gaseous Sc(MeCp)2 (name: bis(methylcyclopentadienyl)scandium) was studied in ωB97M-V//ωB97X-D3(BJ), where its Sc 3d weight in the hole orbital created by vertical ionization equals 66 %, its C 2p weight in the hole orbital created by vertical ionization equals 16 %, its proportion of the orbital vacated on vertical ionisation lying outside the occupied shells of the free atoms equals 17 % and its RMS radius of the vertically ionized orbital equals 1.6 Å. Within ωB97M-V//ωB97X-D3(BJ), gaseous ScCp2 (name: bis(cyclopentadienyl)scandium) is found to have a Sc 3d weight in the hole orbital created by vertical ionization of 65 %, a C 2p weight in the hole orbital created by vertical ionization of 15 %, a proportion of the orbital vacated on vertical ionisation lying outside the occupied shells of the free atoms of 19 % and an RMS radius of the vertically ionized orbital of 1.5 Å. Within ωB97M-V//ωB97X-D3(BJ), gaseous Sc(SH)2 (name: bis(sulfanyl)scandium) is found to have a Sc 3d weight in the hole orbital created by vertical ionization of 49 %, a Sc 4s weight in the hole orbital created by vertical ionization of 31 %, a proportion of the orbital vacated on vertical ionisation lying outside the occupied shells of the free atoms of 18 % and an RMS radius of the vertically ionized orbital of 1.6 Å.